Calculated properties

crystal, case, functional, remark, result
Si(100) 2×1 with both atoms of every dimer bearing one H, "etch step (*Si)2(*SiH)SiH + NH3(g) → (*Si)2SiH(NH2) + *SiH2 (NH3 breaking the Si-Si dimer bond), 1.18 nm² cell", r²SCAN+rVV10, -, Si-N distance at the transition state (a bond that the reaction forms) 1.94 Å; Si-H distance at the transition state (a bond that the reaction forms) 2.53 Å; N-H distance at the transition state (a bond that the reaction breaks) 1.03 Å; Si-Si distance at the transition state (a bond that the reaction breaks) 3.12 Å; lower bound on the transition state's imaginary frequency 145 cm-1
bare TiN(100) surface, "reaction SiMe3(NHSiMe3) → SiMe3* + NHSiMe3* (SiMe3(NHSiMe3) = hexamethyldisilazane), 1.16 nm² cell", r²SCAN+rVV10, crowded by its periodic images, Si-N distance at the transition state (a bond that the reaction breaks) 2.25 Å; lower bound on the transition state's imaginary frequency 149 cm-1; zero-point correction to the transition-state energy (relative to the separated reactants) 0.00 eV